Calculated properties

According to PET-OMAD-S+D3(BJ) (machine-learned potential), Hf2TiS3Se3 (space group P3m1) has an E_f of -1.43 eV atom⁻¹.
At the GGA-PBE level, GeSiO4 (space group P-42_1m) shows an E_f of -2.09 eV atom⁻¹.
At the r2SCAN+rVV10 level, PbSnBr4 (space group P4/nmm) shows an E_f of -1.00 eV atom⁻¹.
At the PBEsol+SOC level, Ta6AlSiC4 (space group P-6m2) (remark: doubtful: it includes the strain energy of another functional's geometry) shows an E_f of -0.62 eV atom⁻¹.
According to GGA-PBEsol, In2B3Sb5 (space group R3m) has an E_f of 0.40 eV atom⁻¹.
At the SevenNet-0 (machine-learned potential) level, SnGeC14 (space group Amm2) shows an E_f of 0.80 eV atom⁻¹.
At the GGA-PBE level, IrCuAl2 (space group P4/mmm) shows an E_f of -0.56 eV atom⁻¹.
According to GGA-PBE, Ag2W3O9 (space group P-3m1) (remark: doubtful: it includes the strain energy of another functional's geometry) has an E_f of -1.73 eV atom⁻¹.
At the GGA-PBE level, Mg5Hg2SeTe6 (space group Imm2) shows an E_f of -0.71 eV atom⁻¹.
At the PBE+U level, Sr4Mn2Fe7O17 (space group P1) shows an E_f of -2.12 eV atom⁻¹.
According to GGA-PBEsol, Mg4ZnSe5 (space group C2/m) has an E_f of -1.14 eV atom⁻¹.
At the PET-OMat-S (machine-learned potential) level, Zn2NCl (space group P3m1) shows an E_f of -0.37 eV atom⁻¹.
According to GGA-PBEsol, GeSn2N4 (space group Pm) has an E_f of 0.14 eV atom⁻¹.
At the r²SCAN level, LaNi2SnPb (space group I4mm) (remark: doubtful: it includes the strain energy of another functional's geometry) shows an E_f of -0.41 eV atom⁻¹.
At the GGA-PBEsol level, Ca2AsCl (space group P3m1) shows an E_f of -1.65 eV atom⁻¹.
According to GGA-PBE, VWN2 (space group P6_3/mmc) has an E_f of -0.69 eV atom⁻¹.